Calculated properties

[GGA-PBE] Nb₃ZrO₈ in I-42m, -1.5% (110) biaxial strain (remark: doubtful): density of states within about 0.4 eV of the Fermi level = 0.790 states/eV per atom
[GGA-PBEsol] In2Te5 in I4/m (remark: doubtful): static permittivity = 24.6
[rev-vdW-DF2] Ti2MoAl in Fm-3m: density of states within about 0.2 eV of the Fermi level = 0.708 states/eV per atom, mean Fermi velocity = 3.142 10⁵ m/s
[vdW-DF-C09] Fe3In2 in R-3m, +0.5% biaxial strain in the (0001) plane: density of states within about 0.2 eV of the Fermi level = 0.860 states/eV per atom, spin polarisation near the Fermi level = -48.65 %, largest spin moment on one atom = 2.018 μB